{"compound": "BeHg5Te6", "space_group": "Cm", "system": "(010) surface, 13.5 Å film", "method": "HSEsol", "calculated direct band gap [eV]": 1.162}
{"compound": "Cu2HgGeSTe3 (0 1 0) surface", "space_group": "#8", "system": "12.7 Å film", "method": "r²SCAN", "calculated direct band gap [eV]": 0.374}
{"compound": "BaAl2Te4 (1 0 1) surface", "space_group": "#125", "system": "10.5 Å film", "method": "HISS", "remark": "doubtful: the cells may differ in a second way, such as a distortion that only some of them made, so their differences needn't come from the stated change", "calculated direct band gap [eV]": 2.673}
{"compound": "Sn2S3", "space_group": "P21/m", "system": "sheet, 1 layer", "method": "HSE", "calculated direct band gap [eV]": 2.091}
{"compound": "ordered Sn0.5Ge0.5Se0.5Te0.5 (0 1 0) surface", "space_group": "#160", "system": "6.3 Å film", "method": "HSE", "calculated direct band gap [eV]": 0.872}
{"compound": "LiSrBi", "space_group": "#129", "method": "r²SCAN", "calculated direct band gap [eV]": 1.037}
{"compound": "Tl2ZrSe3 (0 1 0) surface", "space_group": "#11", "system": "6.0 Å film", "method": "HSE03", "calculated direct band gap [eV]": 1.974}
{"compound": "Ag2AlF5 (1 0 0) surface", "space_group": "#71", "system": "9.2 Å film", "method": "HSE", "calculated direct band gap [eV]": 3.643}